Simulation summary

trigonal ordered In0.25Ga0.75P0.75Sb0.25 (space group #156), lattice fixed to that of InGa3As3Sb
functional: PET-OMAD-S (machine-learned potential)
c44: 28.17 GPa
VRH Poisson's ratio: 0.205
longitudinal sound speed in the polycrystalline material: 4.427 km s⁻¹
transverse sound velocity v_t of the polycrystalline aggregate: 2.697 km s⁻¹
θ_D from the mean sound velocity: 301.2 K